Cu-for-Al substitution at the NiAl(110)‖bilayer-graphene coincidence interface, solute coverage of one atom per 1.04 nm², surface unit cells matched 9:20, relative rotation 30°, 0.8% and -1.2% strain on graphene | r2SCAN+rVV10 (remark: not checked against measurements; an idealized interface, with no sites tried inside the graphene) | energy to move a solute from a substitutional site in bulk NiAl to the NiAl fracture surface (negative if bound) 0.14 eV